Calculations on an Al substitutional on Pb (Al(Pb)) in pyrite-type plumbic oxide (site fraction 1/16) with r2SCAN+rVV10 yield a computed highest occupied to lowest unoccupied eigenvalue gap of 0.000 eV. Calculations on a Cd substitutional on Ga (Cd(Ga)) (site 4 of 5) in AlGa5NP5 (#6) (site fraction 1/10) with DFT-HSE06 yield a computed highest occupied to lowest unoccupied eigenvalue gap of 0.000 eV. With DFT-HSE06, we obtain for an Au substitutional on Pd (Au(Pd)) in PdLuAs (#157) (site fraction 1/9) a computed highest occupied to lowest unoccupied eigenvalue gap of 0.000 eV. Calculations on a Sc substitutional on Mg (Sc(Mg)) in magnesium tetraboride (#62) (site fraction 1/8) with DFT-r2SCAN yield a computed highest occupied to lowest unoccupied eigenvalue gap of 0.000 eV. Calculations on a S substitutional on F (S(F)) in cubic rubidium hexafluorotitanate(IV) (site fraction 1/24) with DFT-HSE06 yield a computed highest occupied to lowest unoccupied eigenvalue gap of 2.351 eV and a total magnetization of the cell of 1 μB. With vdW-DF2, we obtain for LiSc2RuO6 (P21/c) (remark: not the ground state) a computed highest occupied to lowest unoccupied eigenvalue gap of 0.136 eV. Calculations on a neutral P vacancy (site 6 of 6) in InGaAl4P6 (P3m1) (36-atom cell) with DFT-PBEsol (remark: doubtful: the moment doesn't fit the electron count, so bands are partly filled on this k-mesh) yield a computed highest occupied to lowest unoccupied eigenvalue gap of 0.000 eV. With DFT-HSE06, we obtain for Sb substituting for Cd in rock-salt CdS (Fm-3m) (25% Sb) a computed highest occupied to lowest unoccupied eigenvalue gap of 0.000 eV. With DFT-PBEsol, we obtain for a neutral Sb antisite on the In site (Sb(In)) (next to 2 P and 2 Sb) in AlIn5P4Sb2 (#25) (24 atoms/cell) a computed highest occupied to lowest unoccupied eigenvalue gap of 0.000 eV. Calculations on a Sb substitutional on S (Sb(S)) (next to 1 In, 2 Mg and 1 Sc) in InScMgS4 (#74) (site fraction 1/16) with DFT-HSE06 yield a computed highest occupied to lowest unoccupied eigenvalue gap of 0.000 eV. With revM06, we obtain for the neutral Ga vacancy (V(Ga)) (site 1 of 4) in ordered Ga0.5Al0.5As0.75Sb0.25 (#8) (48 atoms/cell) a computed highest occupied to lowest unoccupied eigenvalue gap of 0.000 eV and a maximum site-projected spin moment of 0.346 μB. With DFT-PBEsol, we obtain for a Zn substitutional on Ga (Zn(Ga)) (site 1 of 2) in Ga2CuAgSe2Te2 (#5) (Zn doping level: 25%) a computed highest occupied to lowest unoccupied eigenvalue gap of 0.000 eV. Calculations on filled skutterudite Ru4ThP12 with HSE12s yield a computed highest occupied to lowest unoccupied eigenvalue gap of 0.176 eV. Calculations on a Ca substitutional on Li (Ca(Li)) (site 1 of 3) in NpLi3O4 (#69) (site fraction 1/12) with DFT-r2SCAN yield a computed highest occupied to lowest unoccupied eigenvalue gap of 0.204 eV. With DFT-PBEsol, we obtain for the neutral Al vacancy (V(Al)) (site 2 of 2) in Al2FeBiO6 (#146) (40 atoms/cell) (remark: not the ground state) a computed highest occupied to lowest unoccupied eigenvalue gap of 0.000 eV. Calculations on Se substituting for Si in FeSi-type RuSi (P213) (1 in 16) with vdW-DF2 yield a computed highest occupied to lowest unoccupied eigenvalue gap of 0.000 eV. With rVV10, we obtain for a Te substitutional on S (Te(S)) in germanium disulphide (#137) (site fraction 1/16) a computed highest occupied to lowest unoccupied eigenvalue gap of 0.029 eV. Calculations on PdTiSi (#62) with DFT-HSE06 yield a computed highest occupied to lowest unoccupied eigenvalue gap of 0.028 eV. Calculations on a neutral native C interstitial (C(i)) in Ge5C (#164) (36 atoms/cell) with DFT-PBEsol yield a computed highest occupied to lowest unoccupied eigenvalue gap of 0.000 eV. With DSH, we obtain for a Cl substitutional on O (Cl(O)) (site 3 of 3) in FeNaSe2O8 (#12) (site fraction 1/24) a computed highest occupied to lowest unoccupied eigenvalue gap of 2.734 eV, a total magnetization of the cell of 14 μB and a maximum site-projected spin moment of 4.418 μB. With DFT-HSE06, we obtain for Hf substituting for V in Na2NbVS4 (P-6m2) (1 in 4) (remark: doubtful: the k-mesh, or the interpolation on it, may be too coarse) a computed highest occupied to lowest unoccupied eigenvalue gap of 0.000 eV, a total magnetization of the cell of 0.500 μB and a maximum site-projected spin moment of 0.097 μB. Calculations on the neutral Se vacancy (V(Se)) (4-fold site) in a sheet of hafnium triselenide (32 atoms/cell) with DFT-PBEsol yield a computed highest occupied to lowest unoccupied eigenvalue gap of 0.000 eV. Calculations on the neutral Ge vacancy (V(Ge)) (next to 4 Si) in ordered Sn0.375Ge0.25Si0.375 (#156) (32 atoms/cell) with DFT-HSE06 yield a computed highest occupied to lowest unoccupied eigenvalue gap of 0.000 eV. With DFT-PBEsol, we obtain for a Bi substitutional on Sn (Bi(Sn)) (site 1 of 2) in Sn3PbTe4 (#65) (site fraction 1/12) a computed highest occupied to lowest unoccupied eigenvalue gap of 0.000 eV.